DFT results

DFT-r2SCAN predicts that Ba2Ca (Pnma) has a g(E_F) of 0.98 per eV per atom. DFT-r2SCAN predicts that ScPd2Au8 (C2/m) has an ε′(633 nm) of -5.3 and an Im(ε) at 633 nm of 20. r2SCAN+rVV10 predicts that PtGeS3 (C2/m) has an elastic stiffness C46 of 0.1 GPa. DFT-r2SCAN predicts that RaBeSiO4 (Cm) has a Si 3p orbital occupancy per atom of 1.0, a normalized first moment of the occupied Si 3p projected density of states about the VBM of -4.05 eV, an O 2p orbital occupancy per atom of 5.2 and a normalized first moment of the occupied O 2p projected density of states about the VBM of -2.39 eV.